Calculated properties

PBEsol on HSE06 geometries run on gallium mononitride, gallium vacancy defect complexed with a nitrogen vacancy defect, charge +3, spin 3/2, about Cs symmetry, nucleus: Ga with 4 N at 1.94 to 1.95 Å, 3.51 Å from the atom with the most spin, mean of 2 alike (remark: a state with opposed spins is lower; the ground state is unsure) finished: Voronoi atomic spin population ρ = -0.001 electrons